{"formula": "orthorhombic MgPd2In", "sg": "Cmcm, orthorhombic", "xc": "r²SCAN", "plasma energy ħω_p [eV]": 6.92, "√⟨v_F²⟩ [×10⁵ m/s]": 9.45, "ρ_0λ product [×10⁻¹⁶ Ω m²]": 10.1, "ħω_p,min [eV]": 6.79, "highest plasma frequency ω_p in any direction [eV]": 7.16, "ρλ product along the best axis [×10⁻¹⁶ Ω m²]": 9.30}